Calculated properties

Al4Mg2Sr3 (010) (C2/m) (4.8 Å thick film) was studied in hybrid DFT (HSE06), where its calculated energy gap equals 0.00 eV.

Within DFT (r2SCAN), Nb2AgCuO6 (P21) is found to have a mean nearest-neighbour (NN) distance of copper for a coordination number of 3 of 2.049 Å and a mean nearest-neighbour (NN) distance of silver for a coordination number of 3 of 2.279 Å.

AgPd8Fe2 (100) (C2/m) (13.2 Å thick film) was studied in DFT (PBEsol), where its vacuum work function equals 4.61 eV.

PtPdS4 (Fdd2) was studied in DFT (r2SCAN) (remark: doubtful: the cell and its end members may not have kept one structure), where its energy relative to the composition-weighted average of PtS2 and PdS2 in their Pnnm forms equals 28.11 meV/atom.

Cu6Ag (110) (Immm) (8.4 Å thick film) was studied in DFT (r2SCAN), where its specific surface energy equals 1.38 J/m².

Within DFT (r2SCAN), Ba3Ge4 (Immm) is found to have a formation energy from the elements of -0.64 eV per atom.

Within DFT (r2SCAN), a V_Sr[0] center (site 1 of 2) in Sr8Sb5Te (I-4) (calculated in a cell of 28 atoms) is found to have an average nearest-neighbor outward relaxation at the defect site of -0.030 Å and a greatest distance moved by any host atom of 0.538 Å.

Within TM, ZrSc2Ba3O9 (P-3m1) is found to have an electronic density of states near the Fermi level (within about 0.4 eV) of 0.804 states/eV per atom.

An Au_i[0] center in In9Au4Pd11 (Cmmm) (calculated in a cell of 48 atoms) was studied in hybrid DFT (HSE06), where its electronic density of states near the Fermi level (within about 0.4 eV) equals 0.273 states/eV per atom.

A Lu_Y center in fergusonite NbYO4 (1/4 substitution) was studied in DFT-LDA (remark: doubtful: it includes the strain energy of another functional's geometry), where its energy of substitution equals 0.39 eV.

Within r²SCAN+rVV10, the (010) surface of Ga3NP2 (Imm2) (16.4 Å film) is found to have an E_vac − E_CBM of 4.80 eV.

Within WC, BeCN2 (100) (I-4m2) (11.8 Å thick film) is found to have an ionisation energy of 6.09 eV.